Calculated properties

compound	symmetry	case	functional	remark	result
AgGa2S3I	Cm	-	TASK	doubtful	direction-averaged hole mass m<sub>h</sub> (harmonic mean) 1.193 m₀
Ca<sub>3</sub>STe<sub>2</sub>	P-3m1, No. 164	-	GW (G₀W₀@LDA)	-	theoretical energy band gap 2.66 eV
TaNS	C2/m, No. 12	-	HSE06	-	V/N 20.2 Å³/atom
CdZnHg<sub>2</sub>STe<sub>3</sub>	Amm2, No. 38	-1.6% (001) biaxial strain	PBEsol	without LO-TO splitting	ω<sub>max</sub>(Γ) 236 cm^-1
orthorhombic RbLi2F3 (rubidium lithium fluoride)	#71	-	PBEsol	-	theoretical energy band gap 7.10 eV
KLuRuH<sub>6</sub>	F-43m, No. 216	-	vdW-DF2	-	ΔH<sub>f</sub> -0.47 eV per atom
ordered NbAs<sub>0.25</sub>P<sub>0.75</sub>	C2, No. 5	-0.75% (001) biaxial strain	HSE12s	-	electronic density of states near the Fermi level (within about 0.2 eV) 0.081 states/eV per atom; E(ε) − E(0) 2.655 meV atom⁻¹; mean in-plane stress (negative in compression) -3.653 GPa
Zn<sub>2</sub>Sb	P6<sub>3</sub>/mmc, No. 194	-	PBEsol	-	electronic density of states near the Fermi level (within about 0.2 eV) 0.348 states/eV per atom; Drude plasma energy ħω_p averaged over directions 7.968 eV; Drude plasma frequency for light polarized in the basal plane 7.117 eV; free-carrier plasma energy in the c direction 9.442 eV; ρ × λ (directional average) 9.301 10⁻¹⁶ Ω m²; ρλ figure of merit for basal-plane transport 11.57 10⁻¹⁶ Ω m²